Simulation summary

At the HSE06 level, orthorhombic Ge₂Si [Pmn2₁, No. 31] shows a calculated smallest direct gap of 1.146 eV.

According to PBEsol, trigonal Zn₂NCl [P3m1, No. 156] has a volume of 16.5 Å³/atom.

At the rVV10 level, monoclinic Ge₄SSe₂Te [Cm, No. 8] shows an energy of formation of -0.24 eV/atom.

According to r²SCAN, trigonal Mo₃Ti₂HfN₆ [P3m1, No. 156] ((0001)-plane biaxial strain: -1.6%) has a lattice constant a of 2.863 Å, a lattice constant c of 16.88 Å, a density of 8.955 g/cm³, a mean distance to the nearest neighbour of 2.151 Å, a shortest distance from Ti to its first shell of neighbours of 2.099 Å and a longest distance from Ti to its first shell of neighbours of 2.130 Å.